HSE06 ΔSCF run on Si3N4 on Si(001), Si atom (bonded to 1 H at 1.43 Å and 3 N at 1.71 to 1.76 Å; bonded to the added H; 3.6 Å into the amorphous Si3N4 from the interface) at interstitial H (charge -1; 4.6 Å into the amorphous Si3N4 from the interface) in a stack (remark: atoms' shifts narrowly missed their lab check; one small model of the interface; the frozen core made Si's shifts 12% too large in test molecules; includes this model's interface dipole) finished: core-level Si 2p binding-energy shift (relative to the mean line inside the Si without the defect) = 1.09 eV